We ran r2SCAN on the recoil ejection of GaF from the surface of rearranged form of fluorinated β-Ga2O3(010), with terminal F and bridging F (kick along the outward normal to the group GaF as a whole with ligands that it shared with its neighbours, which has 2 Ga-O, 3 Ga-F and 1 F-Ga bonds to the surface and whose Ga lies 1.57 Å below the highest atom, 1.37 nm² cell at 0 K) (remark: not checked against measurements) and found that its energy cost of removing a neutral GaF group with both fragment and surface held rigid is 10.71 eV.
When the reaction SiH3Cl* → SiH3* + Cl* on Si-terminated NiSi2(111) precovered with 9.5 Cl per nm² (1.15 nm² cell) is calculated with RPBE//rev-vdW-DF2 (remark: the surface itself rearranges; the layer rearranges into a higher form than its reference, and a lower one may exist), the reverse reaction barrier with respect to separately adsorbed products is 1.59 eV and the ETS relative to the gas-phase reactant is 4.33 eV.
We ran r2SCAN+rVV10 on rock-salt MgO:Ge with 2 Ge substituting for Mg and 2 Mg vacancies, 16 formula units (lowest arrangement found, stress-free, space group P4mm, pseudocubic axes a ≤ b ≤ c) (remark: not checked against measurements; functionals disagree on whether it's polar; the cell is polar, so this may be a frozen ferroelectric's response; includes local shifts around the defects) and found that its ionic contribution to the polarization based on formal charges is 1.8 μC/cm².
When O on N's site next to a vacancy of B in h-BN (P63/mmc) (at the measured lattice, charge 0, spin 1, about C2v symmetry, nucleus: N with 2 B at 1.40 Å, with the most spin, mean of 2 alike) is calculated with HSE06, the ¹⁴N Fermi contact hyperfine constant is 38.0 MHz, the dipolar hyperfine coupling T of ¹⁴N (A∥ = A_iso + 2T) is 20.6 MHz, the quadrupolar coupling constant CQ for nitrogen-14 is 4.48 MHz, the EFG asymmetry parameter η is 0.25, the N↑ − N↓ in the atom's Voronoi cell is 0.849 electrons and the site-projected net spin of s character (PAW sphere) is 0.038 electrons.
When Si-site Ir in Si2CN4 (No. 41) is calculated with G0W0@r2SCAN + r2SCAN relaxation energies (remark: spin-orbit coupling matters here, and is left out; less sure for a partly filled d or f shell; a charge may not be stable; the carriers may be the host's own; the host's gap may be too narrow; not converged with the cell's size; not checked against measurements), the E(+/2+) - E_VBM is 0.45 eV.
When Ca diffusion via vacancies in Mo2C (No. 60) (on Mo's site, paired with a vacancy of Mo, axes a < c < b) is calculated with PBEsol on r2SCAN geometries (remark: not checked against measurements), the binding energy of the solute–vacancy pair (positive values mean binding) is 1.25 eV.
When the gas-phase protolysis Rh(hfac)(CO)2 + HN(CH3)2 → Rh(N(CH3)2)(CO)2 + Hhfac (Hhfac: hexafluoroacetylacetone (enol), hfac: hexafluoroacetylacetonate) is calculated with collision-limit rate theory on r2SCAN-D4//ωB97X-D3(BJ) (remark: the same calculation in ωB97M-V missed its lab check on rates; no saddle was found, and the real rate may be far lower), the log10 of the upper-bound bimolecular rate constant in cm³/(molecule·s) at 100 °C (high-pressure limit) is -27.0, the log10 of the upper-bound bimolecular rate constant in cm³/(molecule·s) at 200 °C (high-pressure limit) is -23.0, the log10 of the upper-bound bimolecular rate constant in cm³/(molecule·s) at 300 °C (high-pressure limit) is -20.3 and the log10 of the upper-bound bimolecular rate constant in cm³/(molecule·s) at 400 °C (high-pressure limit) is -18.4.
We ran rev-vdW-DF2 on the band of the antisymmetric deformation of CH3 bonded to Si (2 modes per cell) at the reacting site before the step Cl* + SiMe3* → SiMe3Cl (earlier: SiMe3Cl dissociates at its bond to Cl) on bare Mo(110) (1.1 nm² cell) (remark: such values missed their lab check in r2SCAN+rVV10) and found that its mean harmonic wavenumber weighted by IR intensity is 1397 cm⁻¹.
When the C–Al complex (C_i–Al_C) in cubic diamond (C) (charge 0, spin 1/2, about C1 symmetry, nucleus: C with 3 C at 1.33 to 1.44 Å, part of the defect and with the most spin) is calculated with PBEsol on HSE06 geometries, the A_iso(¹³C) is 54.1 MHz, the ¹³C anisotropic hyperfine parameter b (A∥ = a + 2b) is 73.8 MHz and the N↑ − N↓ in the atom's Voronoi cell is 0.607 electrons.
We ran r2SCAN on HSE06 geometries on the Ga–Ca complex (Ga_Al–Ca_Al) in 2H-AlN (charge +1, spin 1, about C1 symmetry, nucleus: Ca with 5 N at 2.16 to 2.86 Å, part of the defect, 2.22 Å from the atom with the most spin) and found that its N↑ − N↓ in the atom's Voronoi cell is 0.096 electrons.
When a C atom (in C9H24N3Zr; bonded to 2 H, N and C; one of 3 alike) of the adsorbed product of the step O-H* + Zr(NEtMe)4 → O-Zr(NEtMe)3* + HNEtMe on hydroxylated α-Al2O3(0001), with 15.3 bridging OH per nm² (coverage 0.73 per nm²) is calculated with PBEsol ΔSCF on r2SCAN+rVV10 geometries (remark: not checked against measurements; the product may have lower forms), the shift in C 1s binding energy relative to C bonded to 2 H, N and C in gas-phase Zr(NEtMe)4 (TEMAZ) is -1.41 eV.
We ran PBEsol at r2SCAN's lattice on the vacancy–Be complex (v_As–Be_Al) in B3 AlAs (charge -1, Cs symmetry, local vibrational mode: the highest of 3) and found that its harmonic vibrational frequency (64-site supercell, single k-point) is 560 cm⁻¹.